Simulation summary

We ran MACE-MPA-0 (machine-learned potential) on Sr2Au2Bi (space group Immm) (remark: doubtful: it relaxed to a cell whose proportions differ from the given one's by over 8%) and found that its Hill-averaged shear modulus GH is 15.83 GPa, its E_VRH is 41.66 GPa, its relative total energy (Cmmm phase taken as zero) is 18.90 meV atom⁻¹, its νH is 0.316, its polycrystalline longitudinal sound velocity is 2.597 km/s and its transverse sound velocity vt of the polycrystalline aggregate is 1.347 km/s.